{"formula": "2H-stacked MoS₂ (P63/mmc) in which zirconium substitutes for 4.17% of the molybdenum atoms (impurity density 7.7×10²⁰ cm⁻³)", "case": "bulk layered compound, periodic impurities in the neutral charge state, lattice vectors from r2SCAN+rVV10 before doping, SOC off", "xc": "r²SCAN on r²SCAN+rVV10 geometries", "remark": "not checked against measurements; its carriers just fill a band of the ordered array, and might be free in a random alloy", "theoretical change in the band gap on doping (between the host-like band edges) [eV]": -0.080}
{"formula": "P-4m2 InAlP₂ doped with 1.4×10²¹ cm⁻³ Mg (12.5% of the In sites)", "case": "long-range-ordered alloy, regularly spaced neutral dopants, constrained to the pristine r2SCAN cell, no SO coupling", "xc": "LAK on r²SCAN geometries", "remark": "the same calculation in HSE06 missed its lab check", "optical effective mass along c (undoped host with as many holes in rigid bands) [m_e]": 0.758, "optical effective mass perpendicular to c (undoped host with as many holes in rigid bands) [m_e]": 0.720}